We ran a calculation of effective masses (r2SCAN on HSE06's structure, without spin-orbit coupling) on Ca3WO6 (P21/c) and found that its energy separation between the highest and second-highest valence bands at the VBM k-point is 0.09 eV.
We ran r2SCAN+rVV10, with independent particles on BiSn₄Te₃ (I4/mmm, tetragonal) (gap: HSE06, wavelength: 193, period: 100, width: 30, height: 150) and found that its real part of the film's complex refractive index at 193 nm is 1.51 and its film extinction coefficient at 193 nm is 1.86.
When La(CN2)F (Cmcm) is calculated with HSE06, the ΔEf is -1.77 eV per atom.
When NaB₆ (Pm3̄m, cubic) (wavelength: 800, thickness: 10) is calculated with PBEsol, the reflectivity difference ΔR between polarisations at λ = 800 nm is 0 points.
When PbSb2O6-type CaSb₂O₆ (temperature: 300) is calculated with HSE06, the HSE06 lattice thermal conductivity κ_lat in the c direction at 300 K from the phonon Boltzmann equation is 5.53 W m-1 K-1.
When ordered LiNiGa₀.₅Al₀.₅O₃ (C2, monoclinic) is calculated with r2SCAN+U, the volume per atom is 8.7 A^3/atom.
When Tl2MnSnSe4 (I-42m) is calculated with r2SCAN+rVV10, the minimum optical vibrational frequency is 25 1/cm.
We ran isotropic Eliashberg theory in r2SCAN on Sc₂RhAl (P4/mmm, tetragonal) and found that its isotropic Eliashberg Tc is 1.6 K.
We ran r2SCAN on Ga₂SiO₅ (P1̄, triclinic) and found that its ΔEf is -2.41 eV per atom.
We ran HSE06 on ZrSiPo (P4/nmm, tetragonal) and found that its calculated band gap is 0.00 eV.
We ran r2SCAN+rVV10 on InGeSe₃ (R3̄, rhombohedral) and found that its volume per atom is 25.5 A^3/atom.
When Hf₂RuAl₃ (P6₃/mmc, hexagonal) (gap: HSE06, wavelength: 193, period: 100, width: 30, height: 150) is calculated with r2SCAN, with independent particles, the real part of the film's complex refractive index at 193 nm is 2.20 and the film extinction coefficient at 193 nm is 2.17.